DFT results

We ran HSE06 on MgSi24As28 (C2/m) and found that its theoretical minimum direct band gap is 0.84 eV.
We ran HSE06 on Li2Sr4BiAsTe2 (Pmmn) and found that its theoretical minimum direct band gap is 1.62 eV and its theoretical electronic band gap Eg with SOC included is 1.27 eV.